Calculated properties

| formula | space group | system | functional | remark | lanthanum-139 principal hyperfine constant closest to zero [MHz] | intermediate-magnitude principal value of the ¹³⁹La hyperfine tensor [MHz] | largest-magnitude principal value of the ¹³⁹La hyperfine tensor [MHz] |
|---|---|---|---|---|---|---|---|
| hexagonal lanthanum oxide | P-3m1 | substitutional Sn impurity at the La site (Sn_La), charge 0, spin 1/2, about C3v symmetry, nucleus: La with 7 O at 2.35 to 2.71 Å, 3.63 Å from the atom with the most spin, mean of 3 alike | hybrid DFT (HSE06) | this charge is never the stable one; the isotropic part lacks core polarization | 9.10 | 9.48 | 11.1 |